Simulation summary

With DFT-PBEsol, we obtain for the band of the rock of SiH3 bonded to N (the lower in wavenumber of 2 such; one mode per cell) at the reacting site after the step N-H* + SiH3(NiPr2) → N-SiH3* + HNiPr2 on β-Si3N4(0001) with 6.0 NH2/nm² and 6.0 NH/nm² (computational cell 1.5 nm² in area) (remark: such values missed their lab check in r2SCAN+rVV10; the product may have lower forms) a harmonic wavenumber of 711 cm-1.
With r2SCAN+rVV10, we obtain for the band of the bend of SiH bonded to two Si and Sn (the lower in wavenumber of 2 such; one mode per cell) at the reacting site after the step SiH4(g) → SiH3* + H* (at the two atoms of one dimer (bare Si and bare Sn)) on clean Si(001)-2×1 (2.4 nm² cell) (remark: the product may have lower forms) a harmonic wavenumber of 573 cm-1 and a harmonic wavenumber with D in place of H of 424 cm-1.
With RPBE at r2SCAN's lattice, we obtain for the N–Ti complex (NO–TiHf) in monoclinic HfO2 (#14) (charge +2, at a 3-fold site of O, C1 symmetry, local vibrational mode: the only one, mainly a stretch of O-N) (remark: its lab check passed, but had no case like this) a harmonic wavenumber of 979 cm-1.
With RPBE at r2SCAN's lattice, we obtain for interstitial H in alpha-quartz SiO2 (P3221) (charge +1, C1 symmetry, local vibrational mode: the highest of 2, mainly a stretch of O-H) (remark: may depend on the cell's size and k-points; rough, as the stretch pulls hard on its neighbours) a harmonic wavenumber of 3173 cm-1.
Calculations on gaseous CH2F⁻ (singlet, anion of: fluoromethyl radical) with ωB97X-D3(BJ) yield a harmonic wavenumber (mode 1 of 6 in ascending order) of 745 cm-1, a harmonic wavenumber (mode 2 of 6 in ascending order) of 1126 cm-1, a harmonic wavenumber (mode 3 of 6 in ascending order) of 1200 cm-1, a harmonic wavenumber (mode 4 of 6 in ascending order) of 1420 cm-1, a harmonic wavenumber (mode 5 of 6 in ascending order) of 2825 cm-1 and a harmonic wavenumber (mode 6 of 6 in ascending order) of 2878 cm-1.
Calculations on the band of the O-H stretch of hydrogen-bonded OH bonded to two Al (the 2nd highest in wavenumber of 3 such; one mode per cell) at the reacting site after the step O-H* + SiMe3Cl → O-SiMe3* + HCl on α-Al2O3(0001) (hydroxylated, bridging OH: 15.3 nm⁻²) (computational cell 1.4 nm² in area) with DFT-PBEsol (remark: such values missed their lab check in r2SCAN+rVV10; the product may have lower forms) yield a harmonic wavenumber of 3577 cm-1.
Calculations on the band of the Si-H stretch of SiH bonded to three C (the higher in wavenumber of 2 such; 2 modes per cell) at the reacting site before the step SiH4(g) → SiH3* + H* (at two bonded surface atoms (bare Si and bare C)) on otherwise H-passivated (11-20) surface of 4H-SiC (computational cell 1.1 nm² in area) with r2SCAN+rVV10 yield a harmonic wavenumber (intensity-weighted mean) of 2197 cm-1, an anharmonic wavenumber (Morse estimate) of 2119 cm-1 and a harmonic wavenumber with D in place of H of 1580 cm-1.
With PBEsol at r2SCAN's lattice, we obtain for the F–H complex (F_O–H_i) in ordered Hf0.5Zr0.5O2 (#7) (polar orthorhombic phase, Hf and Zr in alternate (001) planes, charge -2, at a 3-fold site of O, C1 symmetry, local vibrational mode: the 3rd highest of 3) a harmonic wavenumber (96-site cell, one k-point) of 819 cm-1.